First-principles data

When La on the Zr site in orthorhombic ZrSi2 (space group Cmcm, orthorhombic) is calculated with PBEsol on r²SCAN geometries (remark: not checked against measurements), the solution energy (against bulk La and bulk Zr) is 1.90 eV.
When Ag on the P site in hexagonal MoP (space group P-6m2, hexagonal) (rich limits from the elemental reference phases or the onset of spontaneous vacancy formation, neglecting secondary compound phases) is calculated with optB86b-vdW on r²SCAN geometries (remark: not checked against measurements), the solution energy (Mo-rich, Ag from bulk Ag) is 2.52 eV and the solution energy (P-rich, Ag from bulk Ag) is 3.90 eV.
When Mn on the Si site in cubic Ni3Si (space group Pm-3m, cubic) is calculated with PBEsol on r²SCAN geometries (remark: not checked against measurements), the solution energy (against bulk Mn and bulk Si) is 2.24 eV.
We ran PBEsol on r²SCAN geometries on Zn on the Si site in hexagonal NbSi2 (space group P6222, hexagonal) (remark: not checked against measurements) and found that its solution energy (against bulk Zn and bulk Si) is 1.03 eV.